At the BEEF-vdW level, Mo2IrZn [P4/mmm] shows a formation energy of 0.04 eV per atom.

According to MACE-MPA-0 (machine-learned potential), Au9CdIn2 [P-3m1] has a formation energy of -0.11 eV per atom.

At the LDA level, RbNaTe [P4/nmm] (remark: doubtful: it includes the strain energy of another functional's geometry) shows a formation energy of -1.08 eV per atom.

At the MS2 level, BaTa₂O₆ [P4/mmm, No. 123] (remark: doubtful: it includes the strain energy of another functional's geometry) shows a formation energy of -3.10 eV per atom.